DFT results

At the DFT-PBE level, Co-site Mn (7-fold site) in tetragonal nonacobalt octasulfide (I4/mmm) (1 out of 18) shows an energy of substitution of 0.17 eV.
At the SevenNet-l3i5 (machine-learned potential) level, Si-site As (site 1 of 2) in trigonal Ge<sub>2</sub>Si (P3m1) (biaxial ε<sub>∥</sub> = +4.5% in (0001) ({111} in cubic indices), 1/8 substitution) shows an energy of substitution of 0.03 eV.